{"compound": "gaseous Ti(CF3)(OMe)3⁺", "system": "doublet, cation of: trimethoxo(trifluoromethyl)titanium", "method": "ωB97X-D3(BJ)", "Hirshfeld charge on the Ti atom [e]": 0.73, "Hirshfeld charge on the trifluoromethyl ligand [e]": 0.32, "Hirshfeld charge on each methoxo ligand [e]": -0.02, "Hirshfeld spin population on the Ti atom": 0.18, "Hirshfeld spin population on the trifluoromethyl ligand": 0.82, "Hirshfeld spin population on each methoxo ligand": 0}
{"compound": "TS1 for aqueous H2SO4-assisted Si–O hydrolysis of the SiO2 model cluster Si(OSiH3)2(OH)-OSiH3", "system": "3 further explicit waters, etchant at 1 mol/L, its parts already together, associative path; at this point: Si-O forms", "method": "B3LYP-D4/C-PCM", "Si-O distance (bond to the leaving group) [Å]": 1.709, "magnitude of the imaginary frequency [cm-1]": 99, "Si-O distance (forming bond) [Å]": 2.265, "angle between the forming bond and the bond to the leaving group [degrees]": 179}